Simulation summary

crystal; system; functional; remark; shortest nonbonded distance from adsorbate O to surface H [Å]; largest change in O-O bond length on adsorption [Å]
O2 adsorbed on 4H-SiC(000-1) with monolayer H termination of the top C atoms; molecular adsorption, coverage 1.02 nm⁻²; r2SCAN+rVV10; "the gap nearly closes, so it's sensitive to the cell and method; at best metastable, as a reacted form is lower in r2SCAN+rVV10"; 2.76; 0.001